DFT results

compound & system & functional & remark & O-Mo bond length (min) [Å] & longest O–Mo bond [Å] & length of the O-Si bond to the adsorbed species [Å] \\
\hline
Mo(110), with half a layer of O in threefold hollows (2×1) & surface O atom (bonded to 3 Mo, and to Si of the adsorbate; 0.3 Å above the adsorbate-free surface's top heavy atom) beside reacted SiHCl3 (split into Cl2HSi (on O) and Cl (on Mo)), coverage 0.89 per nm² & r2SCAN+rVV10 & other products may be lower & 2.15 & 2.25 & 1.65 \\